First-principles data

r²SCAN gives YMgPdPt (F-43m) a ħω_p of 6.13 eV, a root mean square (RMS) electron velocity on the Fermi surface of 7.39 ×10⁵ m/s and a product of resistivity and mean free path of 10.2 ×10⁻¹⁶ Ω m².

r²SCAN predicts that FeIr₈ (I4/mmm) has a total magnetic moment per atom of 0.20 Bohr magnetons per atom.

r²SCAN gives Ba2AmTaO6 (R-3) a volume of 15.7 Å³ per atom.

r²SCAN gives V₃MoFe₂ (P4/mmm) a Mo local moment of 0.41 Bohr magnetons and a Fe local moment of 2.50 Bohr magnetons.

r²SCAN gives Ca₄Au₂Ge (R-3m) a volume of 26.6 Å³ per atom.

r2SCAN+rVV10 shifted to the HSE06 gap gives CsRbCeBr₆ (P-31c) a refractive index n (λ → ∞) of 1.75, a high-frequency dielectric constant of 3.07, a refractive index at a wavelength of 589 nm of 1.85, a long-wavelength refractive-index anisotropy of 0.008, a Δn at 589 nm of 0.003 and an optical absorption edge at 1 μm⁻¹ (direct transitions only) of 2.80 eV.

r²SCAN gives TaFeGe (P-62m) a shortest Fe–Ge distance of 2.42 Å and a shortest Ta–Ge distance of 2.65 Å.

r²SCAN gives ScHf₄N₅ (I4/m) a reflectivity at 450 nm of 80 %, a reflectivity at 550 nm of 93 %, a reflectivity at 633 nm of 95 % and a reflectivity at 650 nm of 95 %.

HSE06 predicts that CaGeO3 (P-1) has a theoretical E_g of 5.22 eV.

r²SCAN gives Ga₈Ge (Fmmm) a ħω_p of 9.24 eV, a root mean square (RMS) electron velocity on the Fermi surface of 12.6 ×10⁵ m/s, a product of resistivity and mean free path of 7.70 ×10⁻¹⁶ Ω m², a minimum unscreened plasma frequency of 8.73 eV, a maximum plasma frequency of 9.64 eV and a resistivity–mean free path product along the best axis of 7.03 ×10⁻¹⁶ Ω m².

r2SCAN+rVV10 predicts that Sr₁₁P₁₀ (Immm) has a m_e* (DOS) of 1.9 m₀, a CB effective density of states at 300 K of 6.4e+19 per cm³, an energy difference between the first and second conduction bands of 0.43 eV, an effective mass of holes of 0.36 m₀, a m_dh* of 0.41 m₀ and an effective density of states in the valence band at 300 K of 6.5e+18 per cm³.

r²SCAN predicts that Ba5Ru2O9Cl2 (P63/mmc) has a B_0 of 56 GPa.

r2SCAN+rVV10 predicts that CsLaTe₄ (P4/nbm) has an elastic constant C11 of 51.4 GPa, an elastic constant C12 of 29.1 GPa, an elastic constant C13 of 14.5 GPa, an elastic constant C33 of 39.4 GPa, an elastic constant C44 of 11.9 GPa and an elastic constant C66 of 31.9 GPa.

r²SCAN predicts that La₃Ag₃Au (Imm2) has an electronic DOS at the Fermi energy of 0.81 per eV per atom.

r²SCAN predicts that TaNbW2 (P4/mmm) has a DOS at the Fermi level (SOC included) of 0.71 per eV per atom and an E_coh with spin-orbit coupling of 7.33 eV per atom.

r²SCAN gives SrCo₄Ga₈ (I4/mmm) a volume magnetization μ_0M of 0.32 T and a spin polarisation at the Fermi level of -28 %.

r2SCAN+rVV10 predicts that C18H20N4O8 (P-1) has a shear modulus μ of 6.3 GPa, a modulus of elasticity of 16.6 GPa, a Poisson coefficient of 0.31, a D_calc of 1.57 g cm⁻³, a modulus of hydrostatic compression of 13.3 GPa and a universal elastic anisotropy index of 2.6.

r2SCAN+rVV10 predicts that AcCdBiO (P4/nmm) has an unsigned quadrupole coupling constant (QCC) of Bi of 258 MHz, a max. NQR freq. (Bi) of 42.9 MHz, an electric field gradient V_zz at O of -0.23 ×10²¹ V/m², an O quadrupolar asymmetry parameter η_Q of 0.00, an unsigned quadrupole coupling constant (QCC) of O of 0.144 MHz and a max. NQR freq. (O) of 0.043 MHz.

r²SCAN predicts that Li₃PuTi₂Se₆ (C2/m) has an electronic DOS at the Fermi energy of 0.17 per eV per atom.

r²SCAN gives CeRh (Cmcm) an electronic DOS at the Fermi energy of 1.53 per eV per atom.

r2SCAN+rVV10 shifted to the HSE06 gap predicts that CsErS2 (R-3m) has a n_⊥c (λ = 589 nm) of 2.29 and a refractive index at 589 nm for light polarized along c of 2.23.

r2SCAN + SOC predicts that Mg₂Sn₃O₈ (C2/m) has an E_g (r2SCAN+SOC) of 3.13 eV.

r²SCAN predicts that VCr₅Mn₆ (Cmmm) has a theoretical E_g of 0.00 eV.

r2SCAN+rVV10 predicts that CsK₂As (Fm-3m) has a shortest Cs–K distance of 3.54 Å and a shortest K–As distance of 3.54 Å.

HSE06 predicts that K₂TeSe₂ (Cmc2₁) has a theoretical E_g of 1.28 eV.

r²SCAN predicts that Na10SrSn12 (I-43m) has a theoretical smallest direct gap of 0.96 eV and a theoretical electronic band gap E_g with SOC included of 0.93 eV.

r2SCAN+rVV10 gives Ba₅P₅I₃ (C2/m) a luminous transmittance of a 10 nm thick film of 76 %, a spectral width of the indefinite-permittivity range of 0.52 eV and a mean ε2 over 800–2500 nm (interband only, no Drude term) of 0.71.

r²SCAN predicts that Zr₂Pd₉Ag (P4/mmm) has an absorptive part of the interband relative permittivity at 3 eV of 17 and an absorptive part of the interband relative permittivity at 5 eV of 7.5.

r²SCAN gives CaMg2Au (Cmcm) (remark: metallic, and in good metals electrons carry most of the heat) an electronic thermal conductivity from the Wiedemann–Franz law at 300 K of 57 W/(m·K), a B/G of 2.02, a speed of sound (longitudinal) of 3.94 km s⁻¹, a transverse elastic wave velocity v_t of 2.15 km s⁻¹, a Debye-averaged speed of sound of 2.40 km s⁻¹, a Debye characteristic temperature of 248 K and a glass limit of κ_lat of 0.55 W/(m·K).

r2SCAN+rVV10 predicts that SrSn₂Se₄ (I222) has an electron mass parallel to the a-axis of 0.19 m₀, an effective electron mass in the b direction of 0.37 m₀ and a m_e*[001] of 1.5 m₀.

r²SCAN predicts that Fe₃Co₂ (R-3m) has a volume of 11.5 Å³ per atom.

r²SCAN gives Li₇Sn₂ (Cmmm) a mean Bader charge on lithium atoms of 0.84 e and a mean Bader charge on tin atoms of -2.96 e.